DFT results

HSE06 hybrid DFT predicts that intermetallic InGa$_2$ (#166) has a D(E) averaged from about 0.2 eV below to about 0.2 eV above E$_F$ of 0.305 states/eV per atom and a ⟨v$_F$⟩ of 12.85 10⁵ m/s.